Task: estimate the r²SCAN+rVV10 result for the ligand transfer F* + TaCl5 → Cl* + TaFCl4, which hands Cl to a top Zn atom (originally bonded to 4 F and 1 O) on fluorinated w-ZnO(10-10) (11.9 F/nm²) (A = 1.34 nm² per surface cell) (remark: the surface is metastable, as it has a lower form).
Answer: zero-point correction to the activation barrier (from the adsorbed state) -0.01 eV, zero-point correction to the transition-state energy (relative to the separated reactants) 0.02 eV, zero-point correction to the adsorption energy before reaction 0.03 eV and zero-point correction to the reaction energy (from the separated reactants to the separated products) 0.00 eV

Q: What does r²SCAN+rVV10 give for the ligand transfer F* + Hhfac → hfac* + HF, which hands hfac to a top Zr atom (originally bonded to 6 F) on (-111) crystal plane of beta-phase ZrF4, as a surface (A = 1.80 nm² per surface cell)?
A: The zero-point correction to the activation barrier (from the adsorbed state) is -0.06 eV, the zero-point correction to the transition-state energy (relative to the separated reactants) is -0.04 eV, the zero-point correction to the adsorption energy before reaction is 0.02 eV and the zero-point correction to the reaction energy (from the separated reactants to the separated products) is -0.09 eV.

Q: What does r²SCAN+rVV10 give for the ligand transfer F* + AlH(CH3)2 → H* + AlF(CH3)2, which hands H to a top Al atom (originally bonded to 2 O and 2 F) on F-terminated α-Al2O3(0001) (10.2 F/nm²) (A = 1.37 nm² per surface cell) (remark: the saddle may be that of another motion; the starting site has a lower form)?
A: The zero-point correction to the activation barrier (from the adsorbed state) is -0.02 eV and the zero-point correction to the transition-state energy (relative to the separated reactants) is 0.07 eV.

Task: estimate the r²SCAN+rVV10 result for the etch step (*O)SiF3 + HF(g) + HF(g) → *OH + HF(g) + SiF4(g) (HF breaking the last Si-O back bond, with a second HF as the proton's relay; once the site has reacted with 2 HF) on α-quartz SiO2(10-10) with 7.6 vicinal silanols per nm² (1.31 nm² slab model) (remark: the saddle covers only a later part of the step).
Answer: zero-point correction to the activation barrier (from the adsorbed state) 0.00 eV and zero-point correction to the transition-state energy (relative to the separated reactants) 0.16 eV

Q: What does r²SCAN+rVV10 give for the reaction O-GaMe2* + H2O2 → O-GaMe(OMe)* + H2O (oxidant's insertion; following O-H* + GaMe3 → O-GaMe2* + CH4; the grafted Ga is bonded to one O and one OH of the surface) on hydroxylated beta-Ga2O3 (010) surface with 5.8 terminal and 5.8 bridging OH groups per square nanometre (lateral cell area of 1.37 nm²)?
A: The zero-point correction to the activation barrier (from the adsorbed state) is -0.05 eV, the zero-point correction to the transition-state energy (relative to the separated reactants) is 0.01 eV, the zero-point correction to the adsorption energy before reaction is 0.06 eV and the zero-point correction to the reaction energy (from the separated reactants to the separated products) is 0.03 eV.

Task: estimate the r²SCAN+rVV10 result for the reaction GeH3SiH3(g) → GeH2SiH3* + H* (dissociative adsorption) at the two atoms of one dimer (bare Ge and bare Ge) on otherwise H-covered Ge(001)-2×1 (2.56 nm² cell).
Answer: zero-point correction to the activation barrier (from the adsorbed state) -0.04 eV, zero-point correction to the transition-state energy (relative to the separated reactants) -0.02 eV, zero-point correction to the adsorption energy before reaction 0.02 eV and zero-point correction to the reaction energy (from the separated reactants to the product) 0.03 eV

Task: estimate the r²SCAN+rVV10 result for the reaction N-H* + AlH3(NMe3) → N-AlH2(NMe3)* + H2 (first ligand exchange) on AlN(10-10) with every surface Al capped by one NH2 and every surface N by one H (lateral cell size 0.93 nm²).
Answer: zero-point correction to the activation barrier (from the adsorbed state) -0.12 eV, zero-point correction to the transition-state energy (relative to the separated reactants) -0.07 eV and zero-point correction to the adsorption energy before reaction 0.05 eV

Q: What does r²SCAN+rVV10 give for the reaction O-H* + O-Ti(NEtMe)3* → (O)2Ti(NEtMe)2* + HNEtMe (later ligand exchange; following O-H* + Ti(NEtMe)4 → O-Ti(NEtMe)3* + HNEtMe; the grafted Ti is bonded to one O of the surface) on anatase TiO2(001) surface hydroxylated with 4.7 singly coordinated (terminal) OH per nm² (lateral cell area of 1.28 nm²) (remark: the starting surface has a lower form)?
A: The zero-point correction to the activation barrier (from an intermediate) is -0.01 eV.

Q: What does r²SCAN+rVV10 give for the etch step *RhF3 + *F → RhF4(g) (the Rh is an adatom, and takes F from the terrace) on Rh(111) with a terrace F coverage of 1.0 nm⁻² (A = 0.99 nm² per surface cell) (remark: r2SCAN+rVV10's magnetism here may be an artefact; the initial surface has a lower form)?
A: The zero-point correction to the activation barrier is -0.02 eV.

Q: What does r²SCAN+rVV10 give for the ligand transfer F* + SOCl2 → Cl* + SOFCl, which hands Cl to a top Si atom (originally bonded to 3 N and 1 F) on β-phase Si3N4(0001) with surface densities of 6.0 nm⁻² for fluorine and 6.0 nm⁻² for NH (A = 1.50 nm² per surface cell)?
A: The zero-point correction to the activation barrier (from the adsorbed state) is -0.03 eV, the zero-point correction to the transition-state energy (relative to the separated reactants) is -0.01 eV, the zero-point correction to the adsorption energy before reaction is 0.02 eV and the zero-point correction to the reaction energy (from the separated reactants to the separated products) is -0.01 eV.

Task: estimate the r²SCAN+rVV10 result for the reaction GeCl3* → GeCl2* + Cl* (decomposition of an adsorbed fragment; the group's Cl moves to a surface Ge atom that is two bonds from its site, and its Ge atom bonds to a surface Ge atom that is two bonds from its site) at the two atoms of one dimer (Ge-GeCl3 and Ge-Cl) on (001)-(2×1) surface of Si with a Ge surface layer one atom thick, clean away from the reaction site (lateral cell area of 2.36 nm²).
Answer: zero-point correction to the activation barrier -0.01 eV

Task: estimate the r²SCAN+rVV10 result for the etch step *Y + *OH + HF(g) + H2O(g) → *Y-F + H2O(g) + H2O(g) (HF turning OH into H2O, with H2O as the proton's relay) on hydroxylated bixbyite Y2O3(111), with 3.1 bridging OH per nm² (A = 1.94 nm² per surface cell).
Answer: zero-point correction to the activation barrier (from the adsorbed state) -0.05 eV, zero-point correction to the transition-state energy (relative to the separated reactants) 0.11 eV, zero-point correction to the co-adsorption energy of both molecules before reaction 0.17 eV and zero-point correction to the reaction energy (from the separated reactants to the separated products) 0.02 eV

Task: estimate the r²SCAN+rVV10 result for the reaction AlMe3 → AlMe2* + Me* (dissociative adsorption) on bare WO3(001) slab of the monoclinic polymorph (lateral cell area of 1.08 nm²) (remark: charge probably enters the slab's conduction band, so it's sensitive to the k-mesh and method).
Answer: zero-point correction to the activation barrier (from the adsorbed state) 0.05 eV and zero-point correction to the adsorption energy before reaction 0.05 eV

Task: estimate the r²SCAN+rVV10 result for the reaction SiH3CH3(g) → SiH2CH3* + H* (dissociative adsorption; SiH2CH3 goes to the P atom and H to the Ge atom) at the two atoms of one dimer (bare Ge and bare P) on clean germanium (001) surface with a 2×1 reconstruction (lateral cell area of 2.56 nm²).
Answer: zero-point correction to the activation barrier (from the adsorbed state) -0.03 eV, zero-point correction to the transition-state energy (relative to the separated reactants) 0.00 eV, zero-point correction to the adsorption energy before reaction 0.03 eV and zero-point correction to the reaction energy (from the separated reactants to the product) 0.04 eV

Q: What does r²SCAN+rVV10 give for the etch step SF6(g) → 4 F (each on 1 Si) + SF2 (on 1 C) (SF6 breaking its S-F bond) on bare 4H-SiC(11-20) (A = 1.07 nm² per surface cell)?
A: The zero-point correction to the activation barrier (from the adsorbed state) is -0.07 eV, the zero-point correction to the transition-state energy (relative to the separated reactants) is -0.06 eV and the zero-point correction to the adsorption energy before reaction is 0.01 eV.